Computed values

At the r2SCAN+rVV10 level, C10H8FNO4 in P-1 shows a closest C–H contact distance of 1.08 Å, a closest O–N contact distance of 1.24 Å, a closest C–O contact distance of 1.34 Å, a shortest C–C bond length of 1.35 Å and a closest C–F contact distance of 1.35 Å.